r2SCAN run on Li2CuSiS4 (Pmn21) finished: bulk elastic modulus = 46 GPa
r2SCAN run on Ir3Zn2Al2 (I4/mmm) finished: bulk elastic modulus = 215 GPa
r2SCAN run on Ta2Ru3Te (I4/mmm) finished: bulk elastic modulus = 52 GPa
r²SCAN+U run on TiGeVO6 (P42nm) finished: bulk elastic modulus = 232 GPa
r2SCAN run on Na2LiAl13Te20 (P1) finished: bulk elastic modulus = 19 GPa
r2SCAN run on Fe3Co4Ga (P4/mmm) finished: bulk elastic modulus = 205 GPa
r2SCAN run on Mo3Se3I (R-3) finished: bulk elastic modulus = 43 GPa
r²SCAN+rVV10 run on TaSiSe (P4/nmm) finished: bulk elastic modulus = 68 GPa
r2SCAN run on Zn2OH(OH) (Cmc21) finished: bulk elastic modulus = 53 GPa
r2SCAN run on NaCo4Be2As2 (P4/mmm) finished: bulk elastic modulus = 47 GPa
r2SCAN run on CsPt4Si4 (I4/m) finished: bulk elastic modulus = 125 GPa
r2SCAN run on GaAsO3 (P6322) finished: bulk elastic modulus = 39 GPa
PBEsol run on Ti10Ga3PbSnC6 (P3m1) finished: bulk elastic modulus = 141 GPa
r2SCAN run on Ce3Sc4N8 (R-3m) finished: bulk elastic modulus = 166 GPa
r2SCAN run on SrNd2Ga2O7 (P21/c) finished: bulk elastic modulus = 101 GPa
r²SCAN+rVV10 run on Bi4Cu8O4S7 (I-4m2) finished: bulk elastic modulus = 97 GPa
r2SCAN run on ScZrFe3Al (P63mc) finished: bulk elastic modulus = 117 GPa
r2SCAN run on AgAsS (Pnma) finished: bulk elastic modulus = 53 GPa
r2SCAN run on Ti5As4 (P63/mcm) finished: bulk elastic modulus = 141 GPa
r²SCAN+U+rVV10 run on Ni7PtGa16S32 (C2/m) finished: bulk elastic modulus = 45 GPa
r2SCAN run on WPt4 (I4/m) finished: bulk elastic modulus = 297 GPa
r²SCAN+U run on Co7PtAs16O48 (C2/m) finished: bulk elastic modulus = 163 GPa
r²SCAN+U run on AlTi3O8 (Pmmn) finished: bulk elastic modulus = 187 GPa
r²SCAN+rVV10 run on Cd6Si2As5I5 (C2) finished: bulk elastic modulus = 33 GPa